Calculated properties

BaTiO3 in Amm2 | r2SCAN | Frohlich binding (hole): 255 meV | Frohlich binding (electron): 176 meV
CdMg$_3$Te$_4$ in P$\bar{4}$m2 | r2SCAN | Frohlich binding (hole): 34 meV | Frohlich binding (electron): 16 meV
AgCd2GaSe2S2 in Cm | r2SCAN | Frohlich binding (hole): 24 meV | Frohlich binding (electron): 12 meV
Sc$_2$GeTe$_4$ in C2/m | r2SCAN | Frohlich binding (hole): 19 meV | Frohlich binding (electron): 14 meV
BaSi$_6$ON$_8$ in Imm2 | r2SCAN | Frohlich binding (hole): 244 meV | Frohlich binding (electron): 161 meV
Al$_2$SrSe$_4$ in Cccm | r2SCAN | Frohlich binding (hole): 51 meV | Frohlich binding (electron): 41 meV
Ga$_2$CuAgSe$_4$ in I$\bar{4}$ | r2SCAN | Frohlich binding (hole): 11 meV | Frohlich binding (electron): 5 meV
CuYBaTe$_3$ in Cmcm | r2SCAN | Frohlich binding (hole): 19 meV | Frohlich binding (electron): 22 meV
Ir$_2$ZnS$_4$ in Fd$\bar{3}$m | r2SCAN | Frohlich binding (hole): 6 meV | Frohlich binding (electron): 3 meV
Ca3Al2O6 in I4/mmm | r2SCAN | Frohlich binding (hole): 268 meV | Frohlich binding (electron): 183 meV
Ga$_3$InAs$_4$ in P$\bar{4}$3m | r2SCAN | Frohlich binding (hole): 6 meV | Frohlich binding (electron): 2 meV
α-Al2O3 in R-3c | r2SCAN | Frohlich binding (hole): 619 meV | Frohlich binding (electron): 172 meV
InCd$_2$AgS$_4$ in I$\bar{4}$2m | r2SCAN | Frohlich binding (hole): 34 meV | Frohlich binding (electron): 16 meV
Ag2ZnSiS4 in Pc | r2SCAN | Frohlich binding (hole): 39 meV | Frohlich binding (electron): 19 meV
Al$_2$ZnGeN$_4$ in I$\bar{4}$2m | r2SCAN | Frohlich binding (hole): 127 meV | Frohlich binding (electron): 57 meV
alpha-VLi$_7$N$_4$ | r2SCAN | Frohlich binding (hole): 148 meV | Frohlich binding (electron): 182 meV